First-principles data

rutile TiO2 with 2 Al for Ti and 1 O vacancy in 16 formula units, lowest arrangement found, (110) film at 0% biaxial strain, space group Fmm2, the ideal rutile cell's axes a ≤ b
functional: r2SCAN+rVV10
remark: this method missed its lab check; functionals disagree on whether it's polar; for one orientation of the dopants; the cell is polar, so this may be a frozen ferroelectric's response; r2SCAN+rVV10 missed a lab check of how strain shifts anatase's soft mode; undoped rutile TiO2 comes out much too soft
soft-mode frequency along a: 80 cm-1
soft-mode frequency along b: 80 cm-1
soft-mode frequency along c: 34 cm-1
soft-mode share of the ionic permittivity along a: 0.47
soft-mode share of the ionic permittivity along b: 0.47
soft-mode share of the ionic permittivity along c: 0.83

perovskite SrTiO3 with 1 Al for Ti and 1 interstitial H in 8 formula units, lowest arrangement found, stress-free, space group P1, pseudocubic axes a ≤ b ≤ c
functional: DFT-LDA
remark: the same calculation in r2SCAN+rVV10 missed its lab check; the cell is polar, so this may be a frozen ferroelectric's response; omits the quantum motion that keeps real SrTiO3 non-polar
soft-mode frequency along a: 121 cm-1
soft-mode frequency along b: 99 cm-1
soft-mode frequency along c: 84 cm-1
soft-mode share of the ionic permittivity along a: 0.15
soft-mode share of the ionic permittivity along b: 0.23
soft-mode share of the ionic permittivity along c: 0.61

anatase-type TiO2 with Ti-site co-doping by 4 Sc and 4 Ta per 8 formula units, lowest-energy config. found, stress = 0, SG P2/c, ideal anatase axes, a ≤ b
functional: DFT-LDA
remark: the same calculation in r2SCAN+rVV10 missed its lab check
soft-mode frequency along a: 273 cm-1
soft-mode frequency along b: 273 cm-1
soft-mode frequency along c: 395 cm-1
soft-mode share of the ionic permittivity along a: 0.19
soft-mode share of the ionic permittivity along b: 0.19
soft-mode share of the ionic permittivity along c: 0.86

perovskite-type SrTiO3, (001)-oriented film under -3% biaxial strain, space group I4cm, pseudocubic setting with a ≤ b
functional: GGA-PBEsol
remark: the same calculation in r2SCAN+rVV10 missed its lab check; the cell is polar, so this may be a frozen ferroelectric's response; r2SCAN+rVV10 missed a lab check of how strain shifts anatase's soft mode; omits the quantum motion that keeps real SrTiO3 non-polar
soft-mode frequency along a: 107 cm-1
soft-mode frequency along b: 107 cm-1
soft-mode frequency along c: 154 cm-1
soft-mode share of the ionic permittivity along a: 0.14
soft-mode share of the ionic permittivity along b: 0.14
soft-mode share of the ionic permittivity along c: 0.37